{"compound": "Pa₂Ba₂O₇(110) surface", "space_group": "Fd-3m", "method": "r2SCAN", "γ_surf [J m-2]": 1.26}
{"compound": "LaNiSi2", "space_group": "Cmcm", "system": "(111) surface, no spin", "method": "r2SCAN", "γ_surf [J m-2]": 1.32}
{"compound": "IrPt₇O₁₅F(10-10) surface", "space_group": "P3₁", "method": "r2SCAN", "remark": "may be polar", "γ_surf [J m-2]": 1.64}
{"compound": "AuBaSi(210) surface", "space_group": "P2₁3", "method": "r2SCAN", "γ_surf [J m-2]": 0.70}
{"compound": "TaSc₂S₆(10-17) surface", "space_group": "R-3", "method": "r2SCAN+D4", "γ_surf [J m-2]": 0.25}
{"compound": "Ti3NbGaGe7", "space_group": "Pmm2", "system": "(112) surface", "method": "r2SCAN", "γ_surf [J m-2]": 1.24}
{"compound": "Sc₂Mg₅O₈(103) surface", "space_group": "Immm", "method": "r2SCAN", "γ_surf [J m-2]": 1.65}
{"compound": "AlPbBaSbO₆(100) surface", "space_group": "F-43m", "method": "r2SCAN", "remark": "may be polar", "γ_surf [J m-2]": 1.07}
{"compound": "Ti₁₆Bi₈O₄₃(010) surface", "space_group": "P1", "method": "r2SCAN", "γ_surf [J m-2]": 0.87}
{"compound": "Pd₆YLa(201) surface", "space_group": "P4/mmm", "method": "r2SCAN", "γ_surf [J m-2]": 1.35}
{"compound": "W₂ScTlO₈(100) surface", "space_group": "P2/c", "method": "r2SCAN", "γ_surf [J m-2]": 0.14}
{"compound": "double perovskite Ca₃TeO₆(011) surface", "method": "r2SCAN", "γ_surf [J m-2]": 1.30}
{"compound": "Zr₃Sb(110) surface", "space_group": "P4₂/n", "method": "PBEsol", "γ_surf [J m-2]": 1.42}
{"compound": "Mg₄Y₄ON₂Se₅BrF(10-1) surface", "space_group": "P-1", "method": "r2SCAN+rVV10", "γ_surf [J m-2]": 0.86}
{"compound": "Os₄Ta₃Li(112) surface", "space_group": "P4/mmm", "method": "r2SCAN", "γ_surf [J m-2]": 3.07}
{"compound": "Fe₂ScTbSi₄(101) surface", "space_group": "P2₁/m", "system": "NSP calculation", "method": "r2SCAN", "γ_surf [J m-2]": 1.68}
{"compound": "Fe4Pd4B", "space_group": "I4/mmm", "system": "(101) surface", "method": "r2SCAN", "γ_surf [J m-2]": 1.56}
{"compound": "Sn₆Mn₆Hf(0001) surface", "space_group": "P6/mmm", "method": "r2SCAN", "γ_surf [J m-2]": 0.81}
{"compound": "Ni₄ZrMg(331) surface", "space_group": "F-43m", "system": "NSP calculation", "method": "r2SCAN", "γ_surf [J m-2]": 2.19}
{"compound": "In₃ScP₄(21-30) surface", "space_group": "P6₃mc", "method": "r2SCAN+rVV10", "γ_surf [J m-2]": 0.82}
{"compound": "TaMg₂La₂Sr₂SbO₁₂(110) surface", "space_group": "P1", "method": "r2SCAN", "remark": "may be polar", "γ_surf [J m-2]": 1.48}
{"compound": "B2 AlRu(100) surface", "space_group": "Pm-3m", "method": "r2SCAN", "γ_surf [J m-2]": 2.80}
{"compound": "Ca4Cd3ZnHf8O24", "space_group": "Pmc21", "system": "(100) surface", "method": "r2SCAN", "γ_surf [J m-2]": 1.20}
{"compound": "Ta₄Mg₅O₁₅(011) surface", "space_group": "P1", "method": "r2SCAN", "γ_surf [J m-2]": 1.07}